Formula  Symmetry  Case  Method  Remark  Result
Nb2WMoO8  C2/m  +0.8% biaxial strain in the (100) plane  PBE  -  density of states within about 0.4 eV of the Fermi level 0.458 states/eV per atom; spin polarisation near the Fermi level -4.06 %; largest spin moment on one atom 0.577 μB; energy relative to the unstrained cell 1.116 meV/atom; mean in-plane stress, positive in tension 1.967 GPa
In4Ga2As3Sb3  Amm2  at a pressure of 3 GPa  r2SCAN  -  density of states within about 0.4 eV of the Fermi level 0.271 states/eV per atom
PdBrI  R3m  in the unit cell of NiBrI  PBE  -  density of states within about 0.4 eV of the Fermi level 1.177 states/eV per atom
CoCuTe4  P21/c  +3% (001) biaxial strain, out-of-plane dimension fixed  PW91  -  density of states within about 0.4 eV of the Fermi level 0.489 states/eV per atom; energy relative to the unstrained cell 18.34 meV/atom; mean in-plane stress, positive in tension 3.910 GPa
CoZnO2  P3m1  non-spin-polarized  PBE  -  density of states within about 0.4 eV of the Fermi level 0.823 states/eV per atom
TiIr2NbO8  Imm2  -  LAK  doubtful  density of states within about 0.4 eV of the Fermi level 0.319 states/eV per atom
WMo2VS8  Imm2  (010) biaxial strain, ε = -3.6%  r²SCAN+D3(BJ)  -  density of states within about 0.4 eV of the Fermi level 0.235 states/eV per atom; energy relative to the unstrained cell 43.87 meV/atom; mean in-plane stress, positive in tension -11.72 GPa
NbW2Mo3C6  P3m1  -  PBEsol  -  density of states within about 0.4 eV of the Fermi level 0.283 states/eV per atom
Ge4S3SeTe4  P3m1  -  PBE  -  density of states within about 0.4 eV of the Fermi level 0.610 states/eV per atom
Fe3PtNi8  Pmmm  (100) biaxial strain, ε = -3%  PBEsol  -  density of states within about 0.4 eV of the Fermi level 0.904 states/eV per atom; spin polarisation near the Fermi level -54.53 %; largest spin moment on one atom 2.861 μB; mean in-plane stress, positive in tension -10.70 GPa
Hf3C2N  C2/m  (010) biaxial strain, ε = +2.25%  r2SCAN  -  density of states within about 0.4 eV of the Fermi level 0.183 states/eV per atom; mean in-plane stress, positive in tension 12.66 GPa
MnFeNi2  Imm2  -  PBEsol  -  density of states within about 0.4 eV of the Fermi level 1.369 states/eV per atom; largest spin moment on one atom 2.273 μB
NiAs-type chromium monotelluride  -  non-spin-polarized  r2SCAN  -  density of states within about 0.4 eV of the Fermi level 0.997 states/eV per atom; energy relative to the ferromagnetic start 1439 meV per Cr atom
ZrHf3Si4  Pc  -  LDA  -  density of states within about 0.4 eV of the Fermi level 0.286 states/eV per atom
Sc3Co2Ge3  Cmcm  +1% biaxial strain in the (001) plane  LAK  -  density of states within about 0.4 eV of the Fermi level 0.583 states/eV per atom
TaSiC2  P3m1  uniaxial ε_[11-20] = -4.5%, ε_⊥ = 0  LDA  -  density of states within about 0.4 eV of the Fermi level 0.358 states/eV per atom; uniaxial stress, positive in tension -19.56 GPa